Task: estimate the r2SCAN+D4 result for (S2Cl3)2(SO4) (space group C2).
Answer: crystal density 2.17 g cm⁻³ and energy relative to the most stable decomposition products 175 meV/atom

Task: estimate the r2SCAN+rVV10 result for BaAl2TiO6 (space group C2/m).
Answer: crystal density 4.18 g cm⁻³, energy relative to the most stable decomposition products 120 meV/atom and cohesive energy per atom 6.48 eV atom⁻¹

Q: What does DFT-PBE give for K4Te4Zr (space group P-421c, tetragonal)?
A: The crystal density is 3.19 g cm⁻³, the energy relative to the most stable decomposition products is 2 meV/atom and the cohesive energy per atom is 3.18 eV atom⁻¹.

Task: estimate the r2SCAN+rVV10 result for HgBeF4 (space group I41/amd).
Answer: crystal density 6.38 g cm⁻³, energy relative to the most stable decomposition products 21 meV/atom and cohesive energy per atom 3.93 eV atom⁻¹

Task: estimate the r2SCAN+D4 result for BiIrTi (space group F-43m, cubic).
Answer: crystal density 12.22 g cm⁻³ and energy relative to the most stable decomposition products 80 meV/atom

Q: What does r2SCAN+rVV10 give for KInTe2 (space group I4/mcm)?
A: The crystal density is 5.01 g cm⁻³ and the cohesive energy per atom is 3.03 eV atom⁻¹.

Q: What does DFT-PBE give for L21 CoFe2Ga?
A: The crystal density is 8.32 g cm⁻³, the energy relative to the most stable decomposition products is 136 meV/atom, the cohesive energy per atom is 4.41 eV atom⁻¹ and the N(EF) is 1.10 per eV per atom.

Q: What does DFT-PBE give for La2O2Se (lanthanum oxyselenide) (space group P-3m1, trigonal)?
A: The crystal density is 6.17 g cm⁻³, the energy relative to the most stable decomposition products is -102 meV/atom and the cohesive energy per atom is 6.56 eV atom⁻¹.

Task: estimate the r2SCAN+rVV10 result for Ag4V2O7 (silver pyrovanadate) (space group R-3, rhombohedral).
Answer: crystal density 4.14 g cm⁻³, energy relative to the most stable decomposition products 240 meV/atom and cohesive energy per atom 4.54 eV atom⁻¹

Task: estimate the DFT-PBE result for O5Pb2Te (space group C2/c, monoclinic).
Answer: crystal density 8.32 g cm⁻³, energy relative to the most stable decomposition products -78 meV/atom and cohesive energy per atom 4.09 eV atom⁻¹
Experiment gives O5Pb2Te (C2/c) a density of 8.806 g/cm³ (ottoite, calculated from X-ray cell).

Task: estimate the r2SCAN+U result for La2Mn2O10Sr5 (space group I4/mmm, tetragonal).
Answer: crystal density 5.50 g cm⁻³, energy relative to the most stable decomposition products 102 meV/atom and N(EF) 0.05 per eV per atom

Q: What does DFT-r2SCAN give for Na2TlY (space group Fm-3m, cubic)?
A: The crystal density is 5.45 g cm⁻³, the cohesive energy per atom is 2.00 eV atom⁻¹ and the N(EF) is 0.208 per eV per atom.

Q: What does DFT-r2SCAN give for RhIrGa2 (space group Fm-3m)?
A: The crystal density is 13.16 g cm⁻³, the energy relative to the most stable decomposition products is -4 meV/atom, the cohesive energy per atom is 5.15 eV atom⁻¹ and the N(EF) is 0.39 per eV per atom.

Task: estimate the DFT-r2SCAN result for B2BeCN4 (space group I-4, tetragonal).
Answer: crystal density 3.43 g cm⁻³, energy relative to the most stable decomposition products 140 meV/atom and cohesive energy per atom 6.22 eV atom⁻¹

Q: What does r2SCAN+rVV10 give for ordered Mg0.75Zn0.25Se (space group P-43m, cubic)?
A: The crystal density is 3.75 g cm⁻³, the energy relative to the most stable decomposition products is 31 meV/atom and the cohesive energy per atom is 3.52 eV atom⁻¹.

Task: estimate the DFT-PBE result for AlB2-type TiB2 (space group P6/mmm).
Answer: crystal density 4.50 g cm⁻³, energy relative to the most stable decomposition products -334 meV/atom, cohesive energy per atom 6.99 eV atom⁻¹ and N(EF) 0.13 per eV per atom
When it is measured, the density is 4.5 g/cm³ (hexagonal, hP3) and the cohesive energy is 445 kcal/mol (derived from formation enthalpy at 298 K).